{"compound": "amorphous SiO2 surface bearing 4.1 OH groups per nm²", "system": "reaction O-[C6H15Si]* + MoO2Cl2 → O-MoOCl2(O[C6H15Si])* at a full inhibitor layer of butyl(dimethylamino)dimethylsilane (bound by SiMe2(nBu)(NMe2) + H* → SiC6H15* + C2H7N; 2.1 per nm²), less one molecule per cell,, 1.45 nm² supercell, gas pressure 10 Pa", "method": "transition-state theory on optB88-vdW//r2SCAN+rVV10", "remark": "not checked against measurements; an unconfirmed saddle; one patch of a glass that a learned potential made; the slab has a lower form; with estimated vibrations", "log10 of the surface reaction rate constant relative to the adsorbed state, k in s⁻¹, T = 400 °C": 1.4}